First-principles data

- bare Co(0001) versus amorphous HfO2 with 6.7 OH per nm², initial uptake of tetrakis(dimethylamido)hafnium after the inhibitor bis(dimethylamino)dimethylsilane (100 Pa; a full layer wherever it stays), precursor at 10 Pa: transition-state theory on r2SCAN+rVV10 (no better than guessing on published processes) (remark: this method missed its lab check on sticking probabilities; first steps on ideal surfaces, not a film's selectivity; one patch of a glass that a learned potential made; the limits are for a further step that takes 1 s or no time; this approach missed its lab check on selectivity; uptake on Co(0001) may be too high; uptake on HfO2 is rough) lower limit of log10 of the uptake rate on Co(0001) over that on HfO2 (150 °C) 10.1, lower limit of log10 of the uptake rate on Co(0001) over that on HfO2 (250 °C) 9.4, lower limit of log10 of the uptake rate on Co(0001) over that on HfO2 (350 °C) 6.2, upper limit of log10 of the uptake rate on Co(0001) over that on HfO2 (150 °C) 15.3, upper limit of log10 of the uptake rate on Co(0001) over that on HfO2 (250 °C) 13.7, upper limit of log10 of the uptake rate on Co(0001) over that on HfO2 (350 °C) 14.1